Formula & Case & Functional & Bader charge of O (ground state) [e] & Bader charge of O (with the core hole, counting its charge) [e] & Adsorbate's gain of Bader electrons with the core hole (which overstates the charge transfer) \\
\hline
clean (111) surface of copper & O atom (bonded to H and C, and to Cu of the surface) of intact adsorbed BuOH, coverage 1.14 per nm² & r2SCAN on r2SCAN+rVV10 geometries & -1.20 & -0.83 & 0.44 \\